Q: What does LDA give for gallium-doped Hf0.5Zr0.5O2, monoclinic P21/c polymorph, 6.25% cation-site substitution, 1.56% of O sites vacant as compensation (in-plane lattice fixed to the polar phase's (111) plane at +3% biaxial strain, most stable orientation of this phase, one Hf15Zr15Ga2O63 special quasirandom structure) (remark: not checked against measurements)?
A: The mean static relative permittivity at constant strain is 21.1, the static ε^S33 in the film frame, long axis at ~55° and twofold axis at ~55° to the film normal, normal within the obtuse monoclinic angle is 20.9, the tr(ε∞)/3 is 5.22, the smallest principal component of the clamped static dielectric tensor is 18.7, the middle principal static relative permittivity at fixed strain is 20.4 and the largest principal static relative permittivity ε^S is 24.2.